DFT results

gas-phase protolysis Ni(CH2CHCH2)Cp + H2O2 → Ni(OOH)Cp + CH3CHCH2 | PBE0-D3(BJ)//ωB97X-D3(BJ) (remark: the same calculation in ωB97M-V missed its lab check on activation energies) | ΔH‡(298 K) relative to separated reactants on the triplet surface: 48.8 kJ mol⁻¹
initially clean amorphous Al$_2$O$_3$ with 2.7 O atoms per nm² each replaced by 2 Br, periodic surface cell, 1.11 nm² in area | RPBE//r²SCAN+rVV10 (remark: a rebuilt layer, which a real surface needn't reach; one patch of a glass that a learned potential made) | vacuum potential energy step change from the unmodified surface, relative to the deep-slab potential: 0.65 eV
GaF$_3$(01$\bar{1}$2) (6-fold coordinated site), reaction Ga* + 3 F* + 3 HNMe2(g) → Ga vacancy + Ga(NMe2)3(g) + 3 HF(g) at a top Ga atom (originally bonded to 6 F), periodic surface cell, 2.01 nm² in area | RPBE//r²SCAN+rVV10 (remark: r2SCAN+rVV10 missed its lab check on which materials etch) | overall reaction energy, normalised to the number of atoms removed: 3.95 eV
an O vacancy near the interface of amorphous SiO2 on amorphous InGaZnO4, 5.6 Å into the amorphous SiO2 from interface 2 | HSE06 (remark: one site in one model; one charge is only metastable; this method missed its lab check) | (+2/+1) charge transition level above the VBM of amorphous InGaZnO$_4$: 3.98 eV
aluminium nitride, complex formed by hafnium on the aluminum site and zirconium on the aluminum site, charge +1, spin 1/2, about C1 symmetry, nucleus: N with 2 Al at 1.85 to 1.87 Å, 1 Hf at 2.04 Å and 1 Zr at 2.08 Å, 2.08 Å from the atom with the most spin | r²SCAN on HSE06 geometries (remark: in a test radical the isotropic part was over 25% off the all-electron value) | a$_{iso}$(¹⁴N): 2.17 MHz | dipolar hyperfine coupling T of ¹⁴N (A∥ = A$_{iso}$ + 2T): 2.52 MHz
hexafluorobutadiene adsorbed on fluorinated bixbyite In2O3(111), with 3.4 bridging F per nm², coverage 0.56 × 10¹⁴ cm⁻², molecular state | rev-vdW-DF2//r²SCAN+rVV10 (remark: not checked against measurements; electrons probably enter the slab's conduction band, so it's sensitive to the cell and method; a lower structure may have been missed; a bond of the surface opens) | adsorption energy, negative when adsorption is favourable: -1.87 eV
In-Ga-O in the amorphous phase (In:Ga at. ratio 2:1), O atom (bonded to 2 In and 1 Ga at 1.77 to 2.11 Å), melt-quench model no. 4, without defects | LAK on r²SCAN geometries (remark: such values missed their lab check; a learned potential made the glass; the sign means little, as η is near 1) | ¹⁷O NMR quadrupolar coupling parameter C_Q: 4.66 MHz
bulk MgF2 (P42/mnm), etch reaction MgF2(s) + 2 C2H6(g) → Mg(C2H5)2(g) + 2 HF(g) | HSE06-D3(BJ)//r²SCAN+rVV10 (remark: only r2SCAN+rVV10 has a lab check's verdict) | overall reaction energy, normalised to the number of atoms removed: 8.58 eV
Ti-doped Σ3 (111)[1$\bar{1}$0] coherent twin grain boundary of fcc Al, dopant on Al site, 7.24 dopant atoms/nm² | PBEsol + Landauer transport (remark: the same calculation in r2SCAN missed its lab check on pure metals' clean boundaries; the solute hardly binds there; the solute's site lies off the boundary plane; may not be converged) | solute-induced increase in specific grain boundary resistance: 0.717 fΩ m² | specific resistance: 0.849 fΩ m² | electron reflection coefficient R (mean): 55.5 % | Landauer–Büttiker conductance per unit area: 0.6545 ×10¹⁵ S/m²
Mg_Al defect near the interface between amorphous Al$_2$O$_3$ and the amorphous InGa$_3$Zn$_2$O$_8$ beneath it, within a-InGa$_3$Zn$_2$O$_8$, 0.0 Å beyond interface 1, first shell of 5 O | r²SCAN (remark: one site in one model; shallow levels aren't counted) | q for E$_{VBM}$ ≤ E$_F$ ≤ E$_{CBM}$ in a-InGa$_3$Zn$_2$O$_8$: -1 e
amorphous InGaZnO4 with 6.9 OH per nm², band of the Ga-O stretch of O bonded to Ga and W (mixed with the W-O stretch of O bonded to Ga and W; one mode per cell) at the reacting site after the step O-H* + O-WF5* → (O)2WF4* + HF (earlier: WF6 binds at O-H and loses F as HF), 1.2 nm² cell | GGA-PBEsol (remark: not checked against measurements; one small patch, and a learned potential made the glass; the product may have lower forms) | IR intensity per cell with the field normal to the surface: 11 km/mol
single niobium atom in place of Co in the top plane of the ferromagnetic Co (0001) surface | r²SCAN+rVV10 on rescaled rev-vdW-DF2 geometries (remark: the same calculation in rev-vdW-DF2 missed its lab check on pure metals) | formation energy of substitutional Nb on the Co site, referenced to solid Nb and ferromagnetic solid Co: 0.55 eV | impurity segregation energy, E(this site) − E(same site type 4.0 Å deep): -0.14 eV
the reaction SiHF3* → SiF3* + H* on Pt(111) | harmonic transition-state theory on rev-vdW-DF2 (remark: this method missed its lab check on barriers; the path may rise further; it probably has a faster way to split; only an estimate, as no saddle converged) | log10 k$_f$(200 °C) in s⁻¹: 7.6 | log10 k$_f$(300 °C) in s⁻¹: 8.3 | log10 k$_f$(400 °C) in s⁻¹: 8.7 | log10 k$_b$ (s⁻¹ per site, unit coverages) at 300 °C: -4.2 | log10 of the reaction probability per incident gas molecule at 300 °C: -5.2
bare TiN(100), reaction N2H4 → NHNH2* + H* (dissociative adsorption), 1.16 nm² cell | RPBE//r²SCAN+rVV10 (remark: r2SCAN+rVV10 missed its lab check on barriers; its electronic state is in doubt) | activation barrier relative to the adsorbed state: 0.77 eV | TS energy vs. separated reactants: 0.50 eV | activation energy for the back reaction: 0.02 eV
In-Zn-O in the amorphous phase (In:Zn at. ratio 1:3), Zn atom (bonded to 4 O; 3.40 Å from the defect) at an O vacancy (charge 0; the missing O was bonded to 1 In and 3 Zn; nearest metals Zn at 1.6 Å, Zn at 1.8 Å, Zn at 1.8 Å, In at 2.6 Å and Zn at 3.1 Å) | HSE06 on r²SCAN geometries (remark: such values missed their lab check; a learned potential made the glass) | ⁶⁷Zn quadrupole coupling constant (C_Q): -13.1 MHz
gas-phase dissociative electron attachment e⁻ + Cu(nacnac)(C2H4) → Cu(C2H4) + nacnac⁻, nacnac: N,N'-dimethyl-2,4-pentanediiminato | r²SCAN-D4//ωB97X-D3(BJ) (remark: not checked against measurements) | reaction threshold energy from thermochemistry at 0 K: 3.28 eV
complex of In(CH$_3$)$_3$ with atomic fluorine that precedes the gas-phase abstraction yielding In(CH$_2$)(CH$_3$)$_2$ and HF, doublet state | PW6B95-D3(BJ)//ωB97X-D3(BJ) (remark: not checked against measurements) | H − H(separated reactants) at 298 K: -265.3 kJ mol⁻¹
substitutional S on a top-layer Si site of the Mo/Si-terminated tetragonal MoSi$_2$(110) surface, optimized geometry has S off its nominal site | RPBE on rescaled rev-vdW-DF2 geometries (remark: the same calculation in rev-vdW-DF2 missed its lab check on pure metals) | S-for-Si substitutional energy with μ(S) = E(H$_2$S, gas) − E(H$_2$, gas) and μ(Si) = E(solid Si) per atom: -0.54 eV | impurity segregation energy, E(this site) − E(same site type 4.5 Å deep): -2.25 eV
elementary step TaCl$_5$* → TaCl$_4$* + Cl* on the Si-terminated (10$\bar{1}$2) surface of TaSi$_2$ at a preadsorbed Si coverage of 11.8 nm⁻², slab area 1.53 × 10⁻¹⁴ cm² per cell | rev-vdW-DF2 (remark: this method missed its lab check on clean surfaces' barriers; a ligand has nearly left the adsorbed molecule) | reaction barrier measured from the adsorbed reactant: 0.04 eV
amorphous mixed oxide of indium, gallium and zinc in the atomic proportions 4:1:1, In atom (bonded to 6 O; 3.32 Å from the defect) at an O vacancy with one H 4.1 Å away (charge -1; as H on metal; the missing O was bonded to 3 In and 1 Ga; the metals nearest to the vacant site are In at 1.6 Å, In at 1.7 Å, In at 2.5 Å, In at 3.3 Å and In at 3.4 Å) | HSE06 on r²SCAN geometries (remark: such values missed their lab check, which had only other elements; a learned potential made the glass; it may ionize in a larger cell; metals trap two of the electrons, and in HSE06 such forms are almost never as stable as charge +1) | ¹¹⁵In quadrupolar coupling constant C_Q: 288 MHz
initially bare Ge(100), with buckled dimers (p(2×2)), after adsorbing 9.4 S per nm², 1.28 nm² cell | r²SCAN+rVV10 (remark: a rebuilt layer, which a real surface needn't reach; from a provisional projection) | mean ICOHP for S-Ge pairs where the added S binds to 2 Ge: -5.94 eV | average S–Ge ICOBI of added S atoms coordinated to 2 Ge: 0.92
Rh(C2H4)2(acac) adsorbed on Rh(111) precovered with 1.3 acac per nm², 1.57 nm² cell, acac: acetylacetonate | optB88-vdW//rev-vdW-DF2 (remark: the same calculation in rev-vdW-DF2 missed its lab check on clean surfaces; it may split as it lands) | change in adsorbate binding energy from the clean surface (positive = weakened, negative = strengthened): 0.07 eV
gas-phase dissociation PCl2(hmds) → PCl(hmds) + Cl, hmds: bis(trimethylsilyl)amido | PBE0-D3(BJ)//ωB97X-D3(BJ) (remark: not checked against measurements) | 0 K bond dissociation energy: 3.35 eV
additional O atom in a-TiB$_2$, zero-point energy omitted, average of the model structures | r²SCAN (remark: not checked against measurements; the glass itself settled at a site, which makes this unsure; the glass itself settled at a saddle, which makes this unsure; a most stable site has a host atom moved to another place, and a lower one may have been missed; an unconverged hop may be higher; a lower path may have been missed; for H in metallic glasses such barriers are mostly above the measured ones; a learned potential made the glass) | E$_a$ for diffusion: 3.67 eV